Computed values

Within r2SCAN, an O atom (bonded to 2 Ga and 1 Zn; 3.57 Å from the defect) at interstitial H (charge -1; as H on metal; nearest metals Ga at 1.6 Å, Zn at 1.9 Å, Zn at 2.6 Å, Ga at 2.7 Å and Ga at 3.1 Å) in amorphous In-Ga-Zn-O (In:Ga:Zn = 1:3:6) (remark: such values missed their lab check; a learned potential made the glass; usually not the lowest form at this charge) is found to have a C_Q(¹⁷O) of 3.76 MHz and a quadrupolar asymmetry of 0.14.

A Si antisite on the Mo site in tetragonal molybdenum disilicide was studied in r2SCAN (remark: not checked against measurements), where its lowest principal elastic dipole moment (positive sign: defect expands the lattice) equals -5.7 eV, its intermediate principal elastic dipole component (sign convention: positive = expansive) equals 5.3 eV and its maximum eigenvalue of the elastic dipole tensor P_ij (positive = expansive) equals 12.9 eV.